Simulation summary

## Pd3Ag in Pm-3m, cubic, (111) face, 11.3 Å thin film
MACE-MPA-0 (machine-learned potential) results
surface energy: 1.2 J/m2

## Hf2Ta3 in C2/m, monoclinic, (001) face, 14.5 Å thin film
r²SCAN+rVV10+SOC results
remark: doubtful: it includes the strain energy of another functional's geometry
surface energy: 2.6 J/m2

## Zr2Ni2GaSb in I-42d, (110) surface, 6.3 Å film
r²SCAN+rVV10 results
surface energy: 2.2 J/m2

## YbCr2Si2 in I4/mmm, (100) surface, 5.6 Å film
SevenNet-l3i5 (machine-learned potential) results
surface energy: 1.7 J/m2

## Pd2PtGe2 in Cmc21, orthorhombic, (010) face, 13.6 Å thin film
MS-B86bl results
remark: doubtful: it includes the strain energy of another functional's geometry
surface energy: 1.0 J/m2

## TbGa2 in P6/mmm, hexagonal, (11-20) face, 4.2 Å thin film
MACE-MPA-0 (machine-learned potential) results
surface energy: 1.1 J/m2

## Hf2CSb in P63/mmc, (11-20) surface, 6.8 Å film
BEEF-vdW results
remark: doubtful: it includes the strain energy of another functional's geometry
surface energy: 1.8 J/m2

## Ta3Mo in C2/m, monoclinic, (100) face, 13.8 Å thin film
PET-MAD-S 1.6 (machine-learned potential) results
surface energy: 2.7 J/m2